DFT results

[DFT (LDA)] orthorhombic Zn2CuAg in #74 (remark: doubtful: the cell and its end members may not have kept one structure): energy of mixing ΔE_mix (reference states: ZnAg and ZnCu, both in space group Fd-3m) = 29.69 meV atom⁻¹